Calculations on electrons in ZnAs2O4 (P21/c) with HSE06+SOC yield a Seebeck coefficient (1e+18 cm⁻³ doping, 900 K) of -728 uV/K, a Seebeck coefficient (1e+19 cm⁻³ doping, 900 K) of -530 uV/K, a Seebeck coefficient (1e+20 cm⁻³ doping, 900 K) of -333 uV/K and a Seebeck coefficient (1e+21 cm⁻³ doping, 900 K) of -151 uV/K.

With r²SCAN+SOC, we obtain for mobile electrons in hexagonal InGaO3 (P6_3/mmc, no. 194) a Seebeck coefficient (1e+18 cm⁻³ doping, 900 K) of -447 uV/K, a Seebeck coefficient (1e+19 cm⁻³ doping, 900 K) of -254 uV/K and a Seebeck coefficient (1e+20 cm⁻³ doping, 900 K) of -99 uV/K.

Calculations on holes in BaAl2(P2O7)2 (P-1) with HSE06+SOC yield a Seebeck coefficient (1e+18 cm⁻³ doping, 900 K) of 809 uV/K, a Seebeck coefficient (1e+19 cm⁻³ doping, 900 K) of 611 uV/K, a Seebeck coefficient (1e+20 cm⁻³ doping, 900 K) of 412 uV/K and a Seebeck coefficient (1e+21 cm⁻³ doping, 900 K) of 213 uV/K.

Calculations on mobile electrons in rhombohedral DyOF with hybrid DFT (HSE06) yield a Seebeck coefficient (1e+18 cm⁻³ doping, 900 K) of -752 uV/K, a Seebeck coefficient (1e+19 cm⁻³ doping, 900 K) of -554 uV/K, a Seebeck coefficient (1e+20 cm⁻³ doping, 900 K) of -355 uV/K and a Seebeck coefficient (1e+21 cm⁻³ doping, 900 K) of -159 uV/K.

Calculations on mobile electrons in orthorhombic Ba1 Ge1 Sr1 (Pnma, no. 62) with r²SCAN+SOC (remark: The undoped crystal's own electrons and holes change the coefficient by 10 μV/K or more up to 10¹⁸ per cm³ at 300 K, up to 10¹⁹ at 600 K and up to 10¹⁹ at 900 K, and the second set's often at heavier doping and lower temperature too. Those values hang on the gap, and on giving electrons and holes the same relaxation time. r2SCAN usually makes a gap too narrow. HSE06 gives these bands a gap of 0.36 eV) yield a Seebeck coefficient (1e+18 cm⁻³ doping, 900 K) of -60 uV/K, a Seebeck coefficient (1e+19 cm⁻³ doping, 900 K) of -120 uV/K, a Seebeck coefficient (1e+20 cm⁻³ doping, 900 K) of -136 uV/K and a Seebeck coefficient (1e+21 cm⁻³ doping, 900 K) of -76 uV/K.

Calculations on p-type carriers in tetragonal As1 Cu3 O4 (I-42m, no. 121) with r²SCAN+SOC (remark: The undoped crystal's own electrons and holes change the coefficient by 10 μV/K or more up to 10²¹ per cm³ at 300 K, up to 10²¹ at 600 K and up to 10²¹ at 900 K, and the second set's often at heavier doping and lower temperature too. Those values, of which some even have their sign reversed, hang on the overlap, and on giving electrons and holes the same relaxation time. r2SCAN can close a real gap. HSE06 gives these bands a gap of 0.39 eV) yield a Seebeck coefficient (1e+18 cm⁻³ doping, 900 K) of -66 uV/K, a Seebeck coefficient (1e+19 cm⁻³ doping, 900 K) of -66 uV/K, a Seebeck coefficient (1e+20 cm⁻³ doping, 900 K) of -65 uV/K and a Seebeck coefficient (1e+21 cm⁻³ doping, 900 K) of -60 uV/K.

With r²SCAN+SOC, we obtain for p-type carriers in half-Heusler YPdSb (remark: The undoped crystal's own electrons and holes change the coefficient by 10 μV/K or more up to 10¹⁸ per cm³ at 300 K, up to 10¹⁹ at 600 K and up to 10²⁰ at 900 K, and the second set's often at heavier doping and lower temperature too. Those values hang on the gap, and on giving electrons and holes the same relaxation time. HSE06 gives these bands a gap of 0.34 eV) a Seebeck coefficient (1e+18 cm⁻³ doping, 900 K) of 23 uV/K, a Seebeck coefficient (1e+19 cm⁻³ doping, 900 K) of 55 uV/K and a Seebeck coefficient (1e+20 cm⁻³ doping, 900 K) of 146 uV/K.

With HSE06+SOC, we obtain for p-type carriers in triclinic P1 S4 Sr1 (P-1, no. 2) a Seebeck coefficient (1e+18 cm⁻³ doping, 900 K) of 660 uV/K, a Seebeck coefficient (1e+19 cm⁻³ doping, 900 K) of 463 uV/K, a Seebeck coefficient (1e+20 cm⁻³ doping, 900 K) of 271 uV/K and a Seebeck coefficient (1e+21 cm⁻³ doping, 900 K) of 111 uV/K.

With r²SCAN+SOC, we obtain for mobile electrons in alpha-SnSe (remark: The undoped crystal's own electrons and holes change the coefficient by 10 μV/K or more up to 10¹⁸ per cm³ at 900 K, and the second set's often at heavier doping and lower temperature too. Those values hang on the gap, and on giving electrons and holes the same relaxation time. r2SCAN usually makes a gap too narrow. HSE06 gives these bands a gap of 1.01 eV) a Seebeck coefficient (1e+18 cm⁻³ doping, 900 K) of -524 uV/K, a Seebeck coefficient (1e+19 cm⁻³ doping, 900 K) of -422 uV/K, a Seebeck coefficient (1e+20 cm⁻³ doping, 900 K) of -247 uV/K and a Seebeck coefficient (1e+21 cm⁻³ doping, 900 K) of -102 uV/K.

With HSE06+SOC, we obtain for p-type carriers in monoclinic Ag1 S1 Se1 Y1 (P2_1, no. 4) a Seebeck coefficient (1e+18 cm⁻³ doping, 900 K) of 570 uV/K, a Seebeck coefficient (1e+19 cm⁻³ doping, 900 K) of 373 uV/K, a Seebeck coefficient (1e+20 cm⁻³ doping, 900 K) of 192 uV/K and a Seebeck coefficient (1e+21 cm⁻³ doping, 900 K) of 102 uV/K.

With r²SCAN+SOC, we obtain for mobile electrons in rhombohedral Cd4 Mg1 S5 (R3m, no. 160) a Seebeck coefficient (1e+18 cm⁻³ doping, 900 K) of -426 uV/K, a Seebeck coefficient (1e+19 cm⁻³ doping, 900 K) of -234 uV/K and a Seebeck coefficient (1e+20 cm⁻³ doping, 900 K) of -80 uV/K.

With r²SCAN+SOC, we obtain for holes in CaNb2O3(PO4)2 (C2/c) (remark: The holes are so heavy that they may hop rather than move in bands, which the calculation assumes) a Seebeck coefficient (1e+18 cm⁻³ doping, 900 K) of 820 uV/K, a Seebeck coefficient (1e+19 cm⁻³ doping, 900 K) of 622 uV/K, a Seebeck coefficient (1e+20 cm⁻³ doping, 900 K) of 424 uV/K and a Seebeck coefficient (1e+21 cm⁻³ doping, 900 K) of 233 uV/K.

With r²SCAN+SOC, we obtain for mobile electrons in orthorhombic As1 Ca1 P1 Sr1 Zn1 (Cmc2_1, no. 36) a Seebeck coefficient (1e+18 cm⁻³ doping, 900 K) of -554 uV/K, a Seebeck coefficient (1e+19 cm⁻³ doping, 900 K) of -362 uV/K, a Seebeck coefficient (1e+20 cm⁻³ doping, 900 K) of -181 uV/K and a Seebeck coefficient (1e+21 cm⁻³ doping, 900 K) of -77 uV/K.

Calculations on mobile electrons in orthorhombic Ca1 S3 Ti1 (Pnma, no. 62) with r²SCAN+SOC (remark: The undoped crystal's own electrons and holes change the coefficient by 10 μV/K or more up to 10¹⁸ per cm³ at 600 K and up to 10¹⁹ at 900 K, and the second set's often at heavier doping and lower temperature too. Those values hang on the gap, and on giving electrons and holes the same relaxation time. r2SCAN usually makes a gap too narrow. HSE06 gives these bands a gap of 1.00 eV) yield a Seebeck coefficient (1e+18 cm⁻³ doping, 900 K) of -114 uV/K, a Seebeck coefficient (1e+19 cm⁻³ doping, 900 K) of -339 uV/K, a Seebeck coefficient (1e+20 cm⁻³ doping, 900 K) of -314 uV/K and a Seebeck coefficient (1e+21 cm⁻³ doping, 900 K) of -133 uV/K.

With HSE06+SOC, we obtain for electrons in BaLaCuTeSe2 (Cmcm) a Seebeck coefficient (1e+18 cm⁻³ doping, 900 K) of -572 uV/K, a Seebeck coefficient (1e+19 cm⁻³ doping, 900 K) of -375 uV/K, a Seebeck coefficient (1e+20 cm⁻³ doping, 900 K) of -188 uV/K and a Seebeck coefficient (1e+21 cm⁻³ doping, 900 K) of -58 uV/K.

With r²SCAN+SOC, we obtain for p-type carriers in monoclinic Ag1 C1 O2 (P2_1/c, no. 14) a Seebeck coefficient (1e+18 cm⁻³ doping, 900 K) of 851 uV/K, a Seebeck coefficient (1e+19 cm⁻³ doping, 900 K) of 653 uV/K, a Seebeck coefficient (1e+20 cm⁻³ doping, 900 K) of 454 uV/K and a Seebeck coefficient (1e+21 cm⁻³ doping, 900 K) of 254 uV/K.

Calculations on electrons in Y2SnF8 (C2/m) with HSE06+SOC yield a Seebeck coefficient (1e+18 cm⁻³ doping, 900 K) of -712 uV/K, a Seebeck coefficient (1e+19 cm⁻³ doping, 900 K) of -514 uV/K, a Seebeck coefficient (1e+20 cm⁻³ doping, 900 K) of -320 uV/K and a Seebeck coefficient (1e+21 cm⁻³ doping, 900 K) of -155 uV/K.

Calculations on p-type carriers in monoclinic In2 O7 P2 (P2_1/c, no. 14) with r²SCAN+SOC (remark: The holes are so heavy that they may hop rather than move in bands, which the calculation assumes) yield a Seebeck coefficient (1e+18 cm⁻³ doping, 900 K) of 804 uV/K, a Seebeck coefficient (1e+19 cm⁻³ doping, 900 K) of 606 uV/K, a Seebeck coefficient (1e+20 cm⁻³ doping, 900 K) of 407 uV/K and a Seebeck coefficient (1e+21 cm⁻³ doping, 900 K) of 210 uV/K.

With r²SCAN+SOC, we obtain for electrons in InO (I4/mmm) a Seebeck coefficient (1e+18 cm⁻³ doping, 900 K) of -417 uV/K, a Seebeck coefficient (1e+19 cm⁻³ doping, 900 K) of -228 uV/K and a Seebeck coefficient (1e+20 cm⁻³ doping, 900 K) of -82 uV/K.

Calculations on holes in rock-salt BaSe (Fm-3m) with r²SCAN+SOC yield a Seebeck coefficient (1e+18 cm⁻³ doping, 900 K) of 751 uV/K, a Seebeck coefficient (1e+19 cm⁻³ doping, 900 K) of 553 uV/K, a Seebeck coefficient (1e+20 cm⁻³ doping, 900 K) of 359 uV/K and a Seebeck coefficient (1e+21 cm⁻³ doping, 900 K) of 188 uV/K.

With r²SCAN+SOC, we obtain for mobile electrons in monoclinic Ge2 Lu2 O7 (C2/m, no. 12) a Seebeck coefficient (1e+18 cm⁻³ doping, 900 K) of -524 uV/K, a Seebeck coefficient (1e+19 cm⁻³ doping, 900 K) of -328 uV/K and a Seebeck coefficient (1e+20 cm⁻³ doping, 900 K) of -148 uV/K.

Calculations on mobile electrons in double perovskite La2MgPtO6 with HSE06+SOC yield a Seebeck coefficient (1e+18 cm⁻³ doping, 900 K) of -777 uV/K, a Seebeck coefficient (1e+19 cm⁻³ doping, 900 K) of -578 uV/K, a Seebeck coefficient (1e+20 cm⁻³ doping, 900 K) of -380 uV/K and a Seebeck coefficient (1e+21 cm⁻³ doping, 900 K) of -186 uV/K.

With HSE06+SOC, we obtain for mobile electrons in orthorhombic Ag2 Se4 Sn1 Sr1 (I222, no. 23) a Seebeck coefficient (1e+18 cm⁻³ doping, 900 K) of -333 uV/K, a Seebeck coefficient (1e+19 cm⁻³ doping, 900 K) of -289 uV/K, a Seebeck coefficient (1e+20 cm⁻³ doping, 900 K) of -140 uV/K and a Seebeck coefficient (1e+21 cm⁻³ doping, 900 K) of -86 uV/K.

Calculations on holes in Ca3GeN3 (R-3) with r²SCAN+SOC (remark: The undoped crystal's own electrons and holes change the coefficient by 10 μV/K or more up to 10¹⁸ per cm³ at 600 K and up to 10¹⁹ at 900 K, and the second set's often at heavier doping and lower temperature too. Those values, of which some even have their sign reversed, hang on the gap, and on giving electrons and holes the same relaxation time. r2SCAN usually makes a gap too narrow. HSE06 gives these bands a gap of 1.26 eV) yield a Seebeck coefficient (1e+18 cm⁻³ doping, 900 K) of -31 uV/K, a Seebeck coefficient (1e+19 cm⁻³ doping, 900 K) of 467 uV/K, a Seebeck coefficient (1e+20 cm⁻³ doping, 900 K) of 354 uV/K and a Seebeck coefficient (1e+21 cm⁻³ doping, 900 K) of 158 uV/K.